Bi<sub>4</sub>Sb<sub>2</sub>SeTe<sub>8</sub> in Cm, two-dimensional crystal, 2 layers | r2SCAN+D3(BJ) | mean distance to the closest neighbouring atom: 3.008 Å | thickness t measured between outermost atomic centres: 18.06 Å | average layer-to-layer distance: 10.45 Å
TaNb<sub>2</sub>Co<sub>9</sub>, (0001) surface slab, about 12 Å thick (on the ordered crystal's own axes), with Pt for the outermost Co | SCAN+rVV10 (remark: doubtful) | work function φ: 5.55 eV
Nb<sub>4</sub>Mo<sub>3</sub>Rh in Pmmm, Sc on the Nb site (Sc<sub>Nb</sub>) (next to 4 Mo and 4 Rh), 1 in 16 | r2SCAN+SOC (remark: doubtful: it includes the strain energy of another functional's geometry) | energy of substitution: -0.33 eV
Ca<sub>5</sub>MgS<sub>6</sub> (010) in C2/m, 5.9 Å film | HSE06 | EA: 2.03 eV
ScBi2SbSe6 in Cm | r2SCAN+D3(BJ) | cell volume per atom: 27.4 Å³ per atom
BaAg3In, (100) film, about 8 Å thick | HSEsol+SOC | work function φ: 3.57 eV
9R-BaRuO<sub>3</sub> in R-3m, F on the O site (F<sub>O</sub>) (site 2 of 2), 1 in 18 | r²SCAN | mean density of states in a window of roughly ±0.4 eV centred on E<sub>F</sub>: 0.544 states/eV per atom
AgCu<sub>2</sub>I<sub>4</sub> in P-42m, neutral Cu vacancy (V<sub>Cu</sub>), 28-atom cell, from the pure elements | GGA-PBEsol | formation energy E<sub>f</sub>: 0.75 eV
NiAuSn<sub>2</sub> (100) in Pmmn, 7.7 Å film | r²SCAN | work function φ: 4.46 eV
Mg<sub>2</sub>CuInS<sub>4</sub> in I-42m, Bi on the S site (Bi<sub>S</sub>), 1 in 16 | HISS | calculated largest energy gap near the Fermi level: 0.904 eV | calculated HOMO-LUMO gap: 0.000 eV | net spin magnetic moment per cell: 1 μB | max. atomic spin moment m<sub>s</sub>: 0.276 μB
PdNi2Ge2 in P1, Au substituting for Pd (12-fold site), 1 in 6 | HSE06 | energy of substitution: 1.30 eV
RuPd<sub>3</sub>Si<sub>2</sub>Ge<sub>2</sub> in Pm | revTPSS (remark: doubtful: it includes the strain energy of another functional's geometry) | E<sub>form</sub>: -0.54 eV/atom
tetragonal Y<sub>2</sub>Ge<sub>2</sub>O<sub>7</sub> | HSE06 | E<sub>form</sub>: -2.73 eV/atom
Tl<sub>2</sub>PdClBr<sub>3</sub> (010) in Amm2, 20.2 Å film | HSE06 | mean distance to the closest neighbouring atom: 2.651 Å | film thickness (nucleus to nucleus): 20.55 Å | separation of the closest pair of atoms: 2.315 Å
ZrCd (110) in P4/nmm, 8.7 Å film | HSE06 (remark: doubtful: it includes the strain energy of another functional's geometry) | surface energy per unit area: 1.39 J m-2
CaCu2GaGe in Imm2, neutral Cu-on-Ge antisite, 25-atom cell, from the pure elements | HSE06 (remark: doubtful: it includes the strain energy of another functional's geometry) | formation energy E<sub>f</sub>: 1.09 eV
BaSrPdAg (110) in F-43m, 13.5 Å film | MS1 | mean density of states in a window of roughly ±0.2 eV centred on E<sub>F</sub>: 0.630 states/eV per atom
Al<sub>4</sub>Zr<sub>2</sub>C<sub>5</sub> in R-3m, Cl on the C site (Cl<sub>C</sub>) (next to 3 Al and 3 Zr), 1 in 20 | HISS | mean density of states in a window of roughly ±0.4 eV centred on E<sub>F</sub>: 0.074 states/eV per atom
Pd<sub>5</sub>Se<sub>8</sub> in I-4m2, neutral Se vacancy (V<sub>Se</sub>) (3-fold site), 26-atom cell | GGA-PBEsol | mean density of states in a window of roughly ±0.4 eV centred on E<sub>F</sub>: 0.450 states/eV per atom
Ru2PtAl3 in Cmmm | r²SCAN | mean density of states in a window of roughly ±0.4 eV centred on E<sub>F</sub>: 0.305 states/eV per atom
Mn2HfWO8 in Cmmm, (010) surface, 3.5 Å film | HSEsol (remark: not the ground state) | max. atomic spin moment m<sub>s</sub>: 3.485 μB
Pu<sub>4</sub>S<sub>3</sub>OF<sub>4</sub> in I-42m | SevenNet-l3i5 (machine-learned potential) | frequency of the highest optical mode at Γ in the computed cell: 361.0 cm^-1
Pd<sub>6</sub>Au<sub>5</sub>Ag (001) in P2/m, 13.7 Å film | HSE06 | work function φ: 5.35 eV
K<sub>2</sub>Li<sub>4</sub>SbAs in Pmm2 | GGA-PBEsol | E<sub>form</sub>: -0.57 eV/atom